1. CsLaS2 (R-3m), under +2% of biaxial strain in the (0001) plane (on the ordered crystal's own axes): PBEsol lattice constant a 4.368 Å, lattice parameter c 23.44 Å; vs experiment: unstrained CsLaS2 (α-NaFeO2 type, R-3m): a = 4.306, c = 24.08 Å (X-ray diffraction)